Simulation summary

1. pair of neutral He and Sn atoms in vacuum, state: lowest found, ratio: interaction energy / unscreened nuclear repulsion energy: scalar-relativistic r²SCAN (remark: not checked against measurements) Coulomb screening function at an internuclear distance of 0.8 Å 0.0310, Coulomb screening function at an internuclear distance of 0.9 Å 0.0223, Coulomb screening function at an internuclear distance of 1 Å 0.0158, Coulomb screening function at an internuclear distance of 1.1 Å 0.0112, Coulomb screening function at an internuclear distance of 1.2 Å 0.00792, Coulomb screening function at an internuclear distance of 1.3 Å 0.00562
2. wet-chemical oxidation by aqueous HO₂⁻ of the Ge-H bond in GeH₂(GeH₃)-H (cluster model for germanium), concerted oxidation with 3 additional explicit waters, etchant concentration 1 mol L⁻¹: ωB97M-V/SMD//B3LYP-D4 (remark: this method missed its lab check) free energy of the pre-reaction complex with respect to the isolated reactants at 25 °C 18.7 kJ mol⁻¹, Gibbs free energy change from the separated reactants to the product complex at 25 °C -333.0 kJ mol⁻¹
3. surface-bound Mo(N(CH₃)₂) on Mo₅Si₃ (110), Si-terminated: rev-vdW-DF2 net adsorbate charge (Bader partitioning of the electron density) 0.26 e, Δφ on adsorption at 1.01 nm² per adsorbate -0.77 eV, maximum harmonic vibrational wavenumber of the adsorbate 2995 1/cm
4. H(ads) on Rh(111) with an existing CH coverage of 4.0 nm⁻², in-plane cell area 1.01 nm²: rev-vdW-DF2 (remark: this method missed its lab check on clean surfaces) formation energy referenced to gas-phase H₂ -0.48 eV, change in adsorption energy relative to the clean surface (positive = weaker binding) 0.04 eV
5. clean (111) facet of Cu, reaction [C6H4S]H* + RuO4 → [C6H4S]ORuO2(OH)* at a full inhibitor layer of benzenethiol (bound by PhSH → C6H5S* + ½ H2; 5.4 per nm²), A = 1.48 nm² per cell: r²SCAN+rVV10 (remark: not checked against measurements) apparent activation energy relative to the separated reactants 0.08 eV, ΔE, separated reactants → adsorbed products -1.72 eV
6. GaN:Ge (P6₃mc) with [Ge] = 9.2×10²⁰ cm⁻³ (2.08% of Ga sites), without spin-orbit coupling, periodic arrangement of neutral dopant atoms, undoped bulk r2SCAN cell dimensions: LAK on r²SCAN geometries (remark: not checked against measurements) number of free electrons per dopant atom 1
7. free-standing (101) slab of polar orthorhombic (Pca21) Hf₀.₅Zr₀.₅O₂ with 8 cation layers, c-axis polarization, alternating hafnium and zirconium planes, H₂O uptake of 3 per 37 Å² per side: LDA on r²SCAN+rVV10 geometries (remark: not checked against measurements; it may have no barrier to the lower form; sensitive to the arrangement of H; only metastable) vacuum level offset ΔE_vac (positive polar face minus negative polar face) -2.66 eV
8. the gas-phase dissociation TiF3(NMe2)⁺ → TiF3⁺ + NMe2: ωB97M-V//ωB97X-D3(BJ) (remark: not checked against measurements) energy of dissociation at 0 K 3.69 eV
9. gas-phase negative ion formation via e⁻ + SnFCl → SnF + Cl⁻: r²SCAN-D4//ωB97X-D3(BJ) (remark: not checked against measurements) reaction threshold energy from thermochemistry at 0 K 0.52 eV
10. inward migration of atomic oxygen at the (110) surface of tungsten, 1.8 O atoms/nm², from its most stable site on the surface to that 2.15 to 4.3 Å deep: rev-vdW-DF2 overall classical barrier height (ZPE excluded) 5.35 eV, change in the energy barrier on including zero-point energy 0.01 eV, rate prefactor ν at 300 °C 4.3e+12 s⁻¹
11. N DB with three Ga back bonds near the Al₂SiO₅/(0001) GaN interface, 1.1 Å into the GaN from interface 2, the N face, (000-1), of GaN against Al2SiO5, total charge 0, reaction: N• + H2 → N-H + H: r²SCAN+rVV10 (remark: one path at one site in one model; the start was held apart, and is no minimum; the released atom ends up bonded, not free; not checked against measurements) ΔE_rxn -0.73 eV
12. O vacancy near the interface of Al₂O₃ on cation-terminated In₀.₅Ga₀.₅As(001), 5.8 Å into the amorphous Al2O3 from interface 2, the lower cation-terminated (001) face of In0.5Ga0.5As against Al2O3, at a site bonded to 3 Al: DFT-r2SCAN (remark: one site in one model; one charge is only metastable; a nearby site is lower; a lower state of another sort isn't counted; not converged with the cell's size; a lower structure may be missing; the same calculation in HSE06 missed its lab check) +2/0 trap level above the In₀.₅Ga₀.₅As valence band edge 0.24 eV
13. gas-phase reaction AsHMe2 → AsMe2 + H: a collision-limit estimate on PBE0-D3(BJ) (remark: not checked against measurements) log10 of an upper bound on the high-pressure rate constant in s⁻¹ at 200 °C -15.7, log10 of an upper bound on the high-pressure rate constant in s⁻¹ at 300 °C -10.0, log10 of an upper bound on the high-pressure rate constant in s⁻¹ at 400 °C -6.1
14. amorphous indium gallium oxide with an atomic In:Ga ratio of 1:1, O atom (bonded to 2 In and 2 Ga at 1.94 to 2.23 Å), quenched, defect-free, sample ID 3: r²SCAN with semicore states (remark: such values missed their lab check; a learned potential made the glass) ¹⁷O QCC (C_Q) 2.35 MHz
15. gaseous TeMe(vinyl): PBE0-D3(BJ) closest Te-C separation between the central atom and its ligands 2.083 Å, upper end of the range of central Te to ligand C distances 2.128 Å, central Te atomic charge from intrinsic atomic orbitals 0.36 e, Bader partial charge on the Te centre 0.52 e
16. a stack of HfO2 on Ge(001), interface 1, the upper (001) face of Ge against HfO2: DFT-HSE06 (remark: one small model of the interface; this method missed its lab check) valence band offset of germanium with amorphous HfO₂, as VBM of germanium minus VBM of the amorphous HfO₂ 1.89 eV, electron barrier height from the Ge CBM to the amorphous HfO₂ CBM 3.00 eV
17. bcc Mo(110) / D022 Al3Nb(112) junction, bottom-to-top order, commensurate at 12:3 surface unit cells, ≤0.7% strain, close-packed directions aligned: DFT-PBEsol (remark: the same calculation in r2SCAN missed its lab check; an idealized interface) work of adhesion between lower Mo and upper Al₃Nb 4.33 J m-2
18. aniline adsorbed on fluorinated bixbyite Y2O3(111), with 3.1 bridging F per nm², intact molecule, surface coverage 0.52 nm^-2: HSE06-D3//r²SCAN+rVV10 (remark: not checked against measurements) adsorption energy E_ads (negative = exothermic) -1.98 eV
19. amorphous indium gallium oxide with an atomic In:Ga ratio of 2:1, O atom (bonded to 3 In and 1 Ga; 3.88 Å from the defect) at an O vacancy holding two H (charge +2; as one H on metal and a hydroxyl; the missing O was bonded to 4 In; nearest metals In at 2.1 Å, In at 2.2 Å, In at 2.3 Å, In at 2.6 Å and In at 3.6 Å): LAK on r²SCAN geometries (remark: such values missed their lab check; a learned potential made the glass) ¹⁷O QCC (C_Q) 1.50 MHz
20. 6-atom Ta cluster on bare θ-TaN(0001), ending in Ta, most stable cluster geometry obtained, surface reaction not included: RPBE (remark: the same calculation in r2SCAN+rVV10 missed its lab check; a larger cell may hold a lower, longer shape) E_b = [n E_adatom/slab − E_cluster/slab − (n − 1) E_slab]/n 0.77 eV, detachment energy of one atom to an isolated adatom 1.10 eV, excess energy per atom relative to the bulk metal 0.53 eV, average binding energy per atom of the supported cluster, free-atom reference (positive = bound) 6.95 eV, fragmentation energy, N → 4 + 2 atoms, both fragments adsorbed 1.13 eV, fragmentation energy, N → 3 + 3 atoms, both fragments adsorbed 1.11 eV
21. Ag [Fm-3m], (7 7 -1) surface, unreconstructed, vicinal to (110): LDA on rescaled PBEsol geometries (remark: not checked against measurements) E_vac − E_F 4.58 eV
22. bare Cu(111) versus β-Si3N4(0001) with 6.0 Si-H and 6.0 NH per nm², initial uptake of HfCl4 with no inhibitor, P_prec = 10 Pa: transition-state theory on rev-vdW-DF2//r²SCAN+rVV10 (no better than guessing on published processes) (remark: this method missed its lab check on sticking probabilities; first steps on ideal surfaces, not a film's selectivity; the limits are for a further step that takes 1 s or no time; this approach missed its lab check on selectivity; uptake on H-terminated Si3N4 may be too low) lower limit of log10 of the uptake rate on Cu(111) over that on H-terminated Si3N4 (150 °C) 9.3, lower limit of log10 of the uptake rate on Cu(111) over that on H-terminated Si3N4 (250 °C) 5.5, lower limit of log10 of the uptake rate on Cu(111) over that on H-terminated Si3N4 (350 °C) 2.8, upper limit of log10 of the uptake rate on Cu(111) over that on H-terminated Si3N4 (150 °C) 24.8, upper limit of log10 of the uptake rate on Cu(111) over that on H-terminated Si3N4 (250 °C) 21.0, upper limit of log10 of the uptake rate on Cu(111) over that on H-terminated Si3N4 (350 °C) 18.4
23. pre-reactive complex for gas-phase ligand exchange between BCl₃ and SiH₃N(CH₃)₂ to form BCl₂N(CH₃)₂ and SiH₃Cl, S = 0: PBE0-D3(BJ)//ωB97X-D3(BJ) (remark: not checked against measurements) enthalpy change from the free reactants at 298 K -102.3 kJ mol⁻¹
24. gaseous sulfur hexafluoride (SF6), F atom (bonded to S; one of 6 alike), free molecule: r²SCAN on r²SCAN+rVV10 geometries Bader effective charge of fluorine in the ground state -0.67 e, final-state Bader charge of F, including the core-hole charge 0.06 e
25. Mo(110) slab with a p(2×1) array of O adatoms in threefold-coordinated hollows (½ monolayer), C atom (bonded to 2 H and 2 C; 1.9 Å above the adsorbate-free surface's top heavy atom) of intact adsorbed 3-hexyne, coverage 0.89 × 10¹⁴ cm⁻²: PBEsol ΔSCF on r²SCAN+rVV10 geometries (remark: not checked against measurements; a bond of the surface opens) core-level C 1s binding-energy shift (relative to C bonded to 2 H and 2 C in gaseous hexyne, after adding the adsorbate-free surface's work function) -1.73 eV
26. gaseous TeH(nPr): PBE0-D3(BJ) Te-H internuclear separation (center-ligand) 1.658 Å, Te-C internuclear separation (center-ligand) 2.157 Å, central Te atomic charge from intrinsic atomic orbitals 0.12 e, Bader partial charge on the Te centre 0.39 e
27. dissociation of gaseous SbH₂(SH)⁻ into SbH₂ and SH⁻: ωB97M-V//ωB97X-D3(BJ) (remark: not checked against measurements) energy of dissociation at 0 K 0.70 eV
28. a-InGaZnO₄ at a low density of 5.24 g/cm³, Ga atom (bonded to 3 O and 1 H; to 4 O without the defect; 1.74 Å from the defect) at an O vacancy holding two H (charge +2; as one H on metal and a hydroxyl; the missing O was bonded to 2 Ga and 2 Zn; nearest metals Ga at 1.8 Å, Ga at 1.9 Å, Zn at 2.6 Å, Zn at 3.4 Å and Zn at 3.6 Å): DFT-r2SCAN (remark: such values missed their lab check; a learned potential made the glass; includes a lasting rearrangement of the glass) C_Q(⁷¹Ga) 23.5 MHz, asymmetry η_Q of the quadrupole coupling tensor 0.78
29. O at an interstitial site in amorphous In-Ga oxide (In:Ga = 1:2 at. ratio), at a site where it rests at charge 0 as a peroxide ion, with O bonded to Ga at 1.82 Å, and O bonded to Ga at 1.81 Å, Ga at 2.22 Å: DD-PBE0 (remark: a learned potential made the glass; not checked against measurements, and a related check on crystals missed; a single hole may be bound too weakly; one site in one model; includes a lasting rearrangement of the glass; a lower form of another sort isn't counted) charge-state transition level (0/−) under the CBM 1.20 eV, charge-state transition level (−/2−) under the CBM 2.67 eV, acceptor ionization energy (0/−) 2.70 eV, charge-state transition level (−/2−) referenced to the VBM 1.24 eV
30. sublimation Al2(NHtBu)2Cl4(s) → Al2(NHtBu)2Cl4(g), molecular solid, P21/c, 2 f.u. per primitive cell, assumed isostructural with the gallium analogue: r²SCAN+rVV10//rev-vdW-DF2 (remark: the same calculation in rev-vdW-DF2 missed its lab check on differences between like compounds) static sublimation energy without vibrational contributions 121.0 kJ mol⁻¹, ΔH_subl at T = 298 K 117.2 kJ mol⁻¹
31. C₂H₂ adspecies on the Al termination of Al₃Ti(110): detailed balance with unit sticking on RPBE//rev-vdW-DF2 (remark: the same calculation in rev-vdW-DF2 missed its lab check on binding energies) log₁₀ of the desorption rate coefficient in s⁻¹ at 200 °C 1.5, log₁₀ of the desorption rate coefficient in s⁻¹ at 300 °C 4.2, log₁₀ of the desorption rate coefficient in s⁻¹ at 400 °C 6.1
32. Al₂O₃ (amorphous, 7.2 surface OH per nm²), F atom (in a molecule with no bond to the surface; bonded to H; accepting 2 H bonds from O, donating an H bond to O) of intact adsorbed HF, coverage 0.90 × 10¹⁴ cm⁻²: r²SCAN ΔSCF on r²SCAN+rVV10 geometries (remark: its lab check passed, but had no case like this; one small patch, and a learned potential made the glass; the surface is metastable, as it has a lower form; at best metastable, as a reacted form is lower) F 1s binding energy (referenced to the vacuum level of the adsorbate-free surface, calibrated to one measured line) 690.38 eV